Calculated properties

Within r²SCAN, Hf3MoAl8 (R3m) is found to have an Im ε<sub>inter</sub> at ħω = 3 eV of 19 and an Im ε<sub>inter</sub> at ħω = 5 eV of 12.

Within r²SCAN, Eu1 Ge2 Rh2 (I4/mmm) is found to have a free-carrier plasma energy without interband screening of 3.77 eV, a minimum Drude plasma frequency over polarization directions of 3.26 eV, a lowest plasmon frequency of 14.20 eV, a solar absorptance of an opaque sample of 46 %, a T<sub>vis</sub> of a 10 nm film of 33 % and a hyperbolic bandwidth of 0.00 eV.

Within r²SCAN, Ba1 Cu1 Mg1 (I4/mmm) is found to have a lightness (L*) of 83, a redness (a*) of 2, a colour coordinate b* of 3 and a chroma (C*<sub>ab</sub>) of 3.

Br6 Ni1 Sr2 (P2<sub>1</sub>/c) was studied in HSE, where its calculated energy band gap equals 3.71 eV.

Within r²SCAN, NbWMo2 (Immm) is found to have a second-order elastic constant C<sub>44</sub> of 150 GPa, a second-order elastic constant C<sub>55</sub> of 98.5 GPa and a second-order elastic constant C<sub>66</sub> of 93.2 GPa.

Dy1 Fe1 O6 Te1 (P-31c) was studied in r²SCAN+U, where its average electron effective mass equals 20.00 m0.

Within r²SCAN+rVV10, Pu1 Rb2 S4 Y1 (P2/m) is found to have a n(Rb 4p) per atom summed over filled states of 6.0, a centroid of the occupied Rb 4p PDOS (E<sub>VBM</sub> = 0) of -11.57 eV, a n(Y 4d) per atom summed over filled states of 1.7, a n(Pu 6d) per atom summed over filled states of 2.0, a n(Pu 5f) per atom summed over filled states of 5.3 and a centroid of the occupied Pu 5f PDOS (E<sub>VBM</sub> = 0) of -0.72 eV.

Within r²SCAN, Au6 Sc1 Ti1 (Pmm2) is found to have an unsigned on-site spin magnetic moment (Ti, w/ SOC) of 0.45 Bohr magnetons and a net spin moment with SOC of 0.54 μB per formula unit.

Within r²SCAN, stannite Ag<sub>2</sub>ZnSnS<sub>4</sub> is found to have an electron DOS mass m<sub>de</sub> of 0.16 m0, a N<sub>c</sub> at 300 K of 1.5e+18 cm^-3, an energy offset of the second conduction band from the first of 2.12 eV, an effective mass of holes of 0.91 m0, a valence-band density-of-states effective mass of 1.9 m0 and an effective density of states for holes at T = 300 K of 6.3e+19 cm^-3.

Within r²SCAN, Li2MgSbH (P4/mmm) is found to have an electronic density of states N(E<sub>F</sub>) with SO coupling of 0.05 per eV per atom.

In1 La1 Po2 (Amm2) was studied in r²SCAN+rVV10, where its average QTAIM charge of La equals 1.56 e, its average QTAIM charge of In equals 0.24 e and its average QTAIM charge of Po equals -0.90 e.

Within r²SCAN, As1 Ba2 P1 Pd6 (R-3m) is found to have a mean Bader basin volume V<sub>Bader</sub> of Ba of 25.7 Å^3, a mean Bader basin volume V<sub>Bader</sub> of Pd of 20.7 Å^3, a mean Bader basin volume V<sub>Bader</sub> of As of 19.4 Å^3 and a mean Bader basin volume V<sub>Bader</sub> of P of 14.9 Å^3.